Calculated properties

[HISS] Si vacancy near the interface of pseudomorphic Si0.75Ge0.25 on Si(001), 3.4 Å into the Si from interface 1 (remark: one site in one model; shallow levels aren't counted; a nearby site is lower; a lower state of another sort isn't counted): stable charge state at the VBM of Si0.75Ge0.25 = 1 e, charge state with the lowest formation energy for E_F at the CBM of Si0.75Ge0.25 = -2 e
[HISS] S on Si's site near the interface of HfO2/SiO2 on Si0.75Ge0.25(001) strained to Si, 2.5 Å into the Si0.75Ge0.25 from interface 1, the upper (001) face of Si0.75Ge0.25 against SiO2 (remark: one site in one model; shallow levels aren't counted; includes a wider rearrangement of the stack): stable charge state at the VBM of Si0.75Ge0.25 = 2 e, charge state with the lowest formation energy for E_F at the CBM of Si0.75Ge0.25 = 0.00 e
[r2SCAN] Si vacancy with 2 extra H atoms near the SiO2/strained-Si0.75Ge0.25(001) interface, strained to Si, 3.5 Å into the Si0.75Ge0.25 from interface 1 (remark: one site in one model; shallow levels aren't counted): stable charge state at the VBM of Si0.75Ge0.25 = 0.00 e, charge state with the lowest formation energy for E_F at the CBM of Si0.75Ge0.25 = -1 e